## Pb6STe4Se [Cm]
HSE results
energy of mixing from Pb6STe5 and Pb6SSe5 in the C2/m structure: 3.729 meV/atom

## ordered Al0.625In0.125Ga0.25Te0.25Se0.75 [Pm]
rev-vdW-DF2 results
computed band gap: 0.6 eV

## lithium oxide Li2O [Pnma], (001) surface, 5.8 Å film
GLLB-SC results
computed smallest direct gap: 6.820 eV

## intermetallic Co2PtNi3Al6 (100) [P2/m], 12.2 Å film
GGA-PBEsol results
density of states within about 0.2 eV of the Fermi level: 0.518 states/eV per atom
spin polarisation near the Fermi level: 4.64 %
largest spin moment on one atom: 0.401 μB

## Au8Al3 [R-3c], Ge substituting for Al (site 3 of 3), 1 in 12
r²SCAN+SOC results
density of states within about 0.4 eV of the Fermi level: 0.209 states/eV per atom

## Ga3BP4 [Amm2]
PET-MAD-S 1.6 (machine-learned potential) results
volume: 19 Å³ per atom

## Zr2Ni2GeSb [I-42d], (110) surface, 6.3 Å film
r²SCAN results
density of states within about 0.2 eV of the Fermi level: 0.369 states/eV per atom

## 2H-CrS2 [P63/mmc], neutral S vacancy, 24-atom cell, Cr-rich
TPSS results
remark: doubtful: it includes the strain energy of another functional's geometry
formation energy: 1.2 eV

## intermetallic La2PtPd, (11-20) slab, about 8 Å thick ({110} on the underlying cubic axes), with Gd for the outermost La
GGA-PBEsol results
remark: doubtful
density of states within about 0.2 eV of the Fermi level: 1.470 states/eV per atom

## intermetallic ScAu3 (001) [Pmmn], 5.0 Å film
HSE results
computed band gap: 0.0 eV

## intermetallic La3Y2Au3, (001) slab, about 11 Å thick (on the ordered crystal's own axes)
r²SCAN results
work function: 2.9 eV

## intermetallic Ni2Co3Cu3Al8 [Amm2]
EAM (force field) results
volume: 13 Å³ per atom

## CoSeBr [C2/m], 2D sheet, 1 layer
HSE06+BSE results
binding energy of the lowest direct exciton: 0.691 eV
energy of the lowest bright exciton: 1.789 eV

## gallium aluminum sulfide GaAlS3 [Cmc2_1], 2D sheet, 1 layer
rVV10 results
mean electron effective mass: 0.37 electron masses

## K2BC3N3 [Fdd2], O dopant on a N site (5-fold site), 1 in 12
r²SCAN+D3(BJ)-ATM results
net spin moment of the cell: 1 μB
largest spin moment on one atom: 0.217 μB

## Zr4CN (110) [I4_1md], 5.4 Å film
r²SCAN results
density of states within about 0.2 eV of the Fermi level: 0.771 states/eV per atom

## wurtzite BP [P6_3mc], Pd dopant on a B site, 1 in 36
HSE results
computed gap between filled and empty levels: 0.000 eV

## Al2SnTe [I-42d], neutral Sn vacancy, 32-atom cell, from the pure elements
r²SCAN results
formation energy: 3.0 eV

## Au2Sb [P63/mmc], Si substituting for Sb, 1 in 8
r²SCAN+D3(BJ) results
substitution energy: 0.4 eV

## intermetallic Pu2Rh2In (100) [P4/mbm], 3.7 Å film
MACE-MPA-0 (machine-learned potential) results
surface energy: 1.2 J/m²

## copper germanide Cu3Ge [Pm-3m], (311) surface, 11.0 Å film
GGA-PBEsol results
work function: 4.6 eV
experiment: Cu3Ge (ε1 (orthorhombic), Pmmn): work function 4.47 eV (film, epitaxial on c-plane sapphire, twinned, average over surface, KPFM)

## intermetallic Ca2Au3Zn4Al [C222], Ag dopant on a Zn site (site 1 of 3), 1 in 12
r²SCAN results
density of states within about 0.4 eV of the Fermi level: 0.380 states/eV per atom

## intermetallic BaCaCuAl [R3m], neutral vacancy on the Al sublattice, 28-atom cell
r²SCAN results
density of states within about 0.4 eV of the Fermi level: 0.863 states/eV per atom

## Cu2PdSiTe4 [I-42m], neutral Cu-on-Si antisite defect, 32-atom cell, from the pure elements
GGA-PBEsol results
formation energy: 0.4 eV